First-principles data

PBE0 predicts that Cl on O's site next to Ga on Zn's site in wurtzite ZnO [P63mc] has a pair binding energy for Cl_{O}^+1 + Ga_{Zn}^+1 → (Cl_{O}-Ga_{Zn})^+2 (isolated defects minus complex) of -0.89 eV.

HSE06 hybrid DFT predicts that an O vacancy defect in H-type La2Si2O7 (site multiplicity 2, Wyckoff letter i, coordinates 0.06, 0.98, 0.15) (remark: further charges may be stable) has a double donor level (+2/+1) above E_v of 2.78 eV, a double donor level (+2/+1) below E_c of 4.10 eV, a donor level (+1/0) above E_v of 3.41 eV, a donor level (+1/0) below E_c of 3.47 eV, an acceptor level (0/-1) above E_v of 6.11 eV and an acceptor level (0/-1) below E_c of 0.77 eV.

r²SCAN+rVV10 gives a (011)-oriented Bi2SeS2 surface [Immm, orthorhombic] (top layer S, then Bi, from the bulk band edges) an E_vac − E_CBM of 4.47 eV.

r²SCAN with HSE06 band edges gives O-site Cl in Cd2ZnO3 [Imm2, orthorhombic] (crystallographic site 2b, atomic coordinates (0, 0.5, 0.72)) (remark: further charges may be stable) a donor level (+1/0) above E_v of 1.25 eV and a donor level (+1/0) below E_c of 0.01 eV.

r²SCAN with HSE06 band edges predicts that Te-site F in CuAlTeS [Cc, monoclinic] (Δμ at the growth limit of lowest defect ΔH_f) has a defect formation energy at the valence band maximum (q = +1) of 1.08 eV, a defect formation energy at the valence band maximum (q = 0) of 2.74 eV and a defect formation energy at the valence band maximum (q = -1) of 4.10 eV.

HSE06 hybrid DFT gives a Sr interstitial in Sr2Zr7O16 [R-3, rhombohedral] a double donor level (+2/+1) above E_v of 4.49 eV and a double donor level (+2/+1) below E_c of 1.18 eV.

r2SCAN meta-GGA predicts that the (011) surface of Y6Co2Ga [Immm] (ending in Y over Co) has a work function Φ of 2.99 eV.

r²SCAN with HSE06 band edges predicts that Ca on Y's site in Gd2S3-type Y2O3 [Pnma] (site 4c at 0.18 0.25 0.2) has a zero-phonon transition energy for electron capture by the q = 0 defect of 3.41 eV, a relaxation energy for electron capture in charge state 0 of 1.35 eV, a mean phonon energy of the q → q − 1 electron-capture transition with q = 0 of 61 meV, a lower limit of the Huang-Rhys parameter for electron capture at q = 0 of 22.0, a classical CC-diagram barrier to nonradiative electron trapping by a defect of charge 0 of 0.78 eV and an E_em (radiative e⁻ capture, initial charge 0) of 2.06 eV.

r²SCAN with HSE06 band edges gives Sr-site Tb in SrSi7N10 [Pc, monoclinic] a ZPL (h⁺ capture at q = 0) of 4.01 eV, a d_FC (hole capture, initial charge state 0) of 1.08 eV, a mean phonon energy of the q → q + 1 hole-capture transition with q = 0 of 62 meV, a classical barrier for nonradiative hole capture in charge state 0 of 2.00 eV, a peak emission energy E_em for hole capture at charge 0 (if radiative) of 2.94 eV and a luminescence band width at 300 K for capture of a hole by the defect with charge 0 of 0.67 eV.

r2SCAN meta-GGA gives the dilute limit of Cu doping in FeAl6 [Cmcm, orthorhombic] (remark: it replaces Al; with a chemical potential of 0.0 eV for the replaced atom) a solution energy relative to the elemental solute of -0.47 eV.

HSE06 hybrid DFT predicts that Y-site Zr in hexagonal Y2O2S [P-3m1, trigonal] has a donor level (+1/0) above E_v of 3.72 eV, a donor level (+1/0) below E_c of 0.42 eV, an acceptor level (0/-1) above E_v of 3.94 eV and an acceptor level (0/-1) below E_c of 0.20 eV.

r²SCAN with HSE06 band edges predicts that a La interstitial in monoclinic LaNbO4 has a luminescence band width at 300 K for capture of a hole by the defect with charge +2 of 0.67 eV.

r²SCAN with HSE06 band edges predicts that Ca-site Mg in Ca3(PO4)2 [R-3m, rhombohedral] (3a position (0, 0, 0), optimal growth conditions for forming this defect) has a midgap formation energy of 1.03 eV.

r2SCAN meta-GGA gives Si on Hf's site next to interstitial H in monoclinic HfO2 [P21/c] a metastable donor level (+1/0) above E_v of 3.65 eV and a metastable acceptor level (0/-1) above E_v of 1.65 eV.

r²SCAN with HSE06 band edges gives H at an interstitial site in half-Heusler TiPtGe [F-43m, cubic] (Δμ at the growth limit of lowest defect ΔH_f) a defect formation energy at the valence band maximum (q = +1) of 1.08 eV, a defect formation energy at the valence band maximum (q = 0) of 2.44 eV and a defect formation energy at the valence band maximum (q = -1) of 3.03 eV.

r2SCAN meta-GGA gives a randomly substituted solid solution of Fe0.733Ta0.267B [Cmcm, orthorhombic] an energy of mixing of 114.6 meV atom⁻¹, a regular solution parameter Ω of 1.172 eV per shared site, a net spin moment m_s of 0.81 μB/atom, a calculated density of 9.04 g cm⁻³ and an excess volume relative to Vegard's law of 4.0 %.

r²SCAN+rVV10 predicts that a (001)-oriented MgHgSn2As4 surface [I-4, tetragonal] (top layer a half-occupied layer of As, then HgSn, from the bulk band edges) has an IP of 5.06 eV.

r2SCAN meta-GGA gives the (110) surface of MgRu2Ga2 [P4/mbm] (ending in 2 Mg over Ru) a work function Φ of 3.16 eV.

r²SCAN+rVV10 with HSE06 band edges gives S on Mo's site in 2H-MoS2 [P63/mmc] (remark: The perfect crystal gains by a distortion that a defect or a carrier set off in another calculation, so it is probably unstable at 0 K, and these numbers are for the undistorted form) an acceptor level (0/-1) above E_v of 0.81 eV and an acceptor level (0/-1) below E_c of 0.63 eV.

r2SCAN meta-GGA gives a (110)-oriented B2 MgPd surface (top layer MgPd, then MgPd) a surface energy σ of 1.19 J/m^2.

r2SCAN meta-GGA predicts that a (010)-oriented K2SrCu(NO2)6 surface [Fmmm, orthorhombic] (top layer N, then K2O4, from the bulk band edges) has an E_vac − E_CBM of 4.17 eV.

r2SCAN meta-GGA gives a (0001)-oriented Ca2Zr7O16 surface [R-3, rhombohedral] (top layer 3 O, then 3 Zr) a surface energy σ of 1.23 J/m^2.

RPA+ on HSE06's orbitals predicts that He migration by the interstitial mechanism in In2O3 (bixbyite, charge 0) (remark: this method missed its lab check) has a migration barrier in all three dimensions of 0.96 eV.

r2SCAN meta-GGA gives a neutral P vacancy defect in EuRh2P2 [I4/mmm, tetragonal] (P-rich) an energy of formation with atoms fixed at their unrelaxed positions of 2.50 eV and a change in net magnetic moment of 0.4 μB.

HSE06 hybrid DFT gives Te-site F in Ga2Te5 [Cmc21, orthorhombic] (position 4a, x/a = 0, y/b = 0.14, z/c = 0.57) a transition level (+1/-1) above E_v of 0.89 eV and a transition level (+1/-1) below E_c of 0.35 eV.

HSE06 hybrid DFT gives H at an interstitial site paired with a W vacancy defect in 2H-WSe2 [P63/mmc, hexagonal] a donor level (+1/0) above E_v of 0.03 eV, a donor level (+1/0) below E_c of 1.42 eV, an acceptor level (0/-1) above E_v of 0.37 eV, an acceptor level (0/-1) below E_c of 1.08 eV, a double acceptor level (-1/-2) above E_v of 0.97 eV and a double acceptor level (-1/-2) below E_c of 0.48 eV.

HSE06 hybrid DFT gives a (001)-oriented Ag3TaTe2Se2 surface [Cmm2, orthorhombic] (top layer a half-occupied layer of Ag, then 2 Se, from the bulk band edges) an IP of 4.45 eV.

r²SCAN with HSE06 band edges predicts that O-site Cl in Sn2O(SO4) [P-421c, tetragonal] (reduced coordinates (0.15, 0.32, 0.44), position 8e) has a transition level (+1/-1) above E_v of 1.77 eV and a transition level (+1/-1) below E_c of 2.82 eV.

r²SCAN with HSE06 band edges predicts that Mo on the Mg site in double perovskite Ba2MgMoO6 (remark: further charges may be stable) has a transition level (+4/+3) above E_v of 2.92 eV and a transition level (+4/+3) below E_c of 0.53 eV.

r²SCAN with HSE06 band edges predicts that interstitial H in beta-PtO2 [Pnnm] (in equilibrium with the phases into which the crystal would decompose) (remark: further charges may be stable) has a defect formation energy at the valence band maximum (q = +1) of -0.50 eV.

r2SCAN meta-GGA predicts that a (001)-oriented B-type Er2SiO5 surface (top layer Er, then O, O, O, Er and 2 O, from the bulk band edges) (remark: 4f levels left out) has an IP of 6.08 eV.

r2SCAN meta-GGA predicts that a (110)-oriented SrAlB3O7 surface [Cmme, orthorhombic] (top layer a half-occupied layer of BO, then O) has a surface energy σ of 1.37 J/m^2.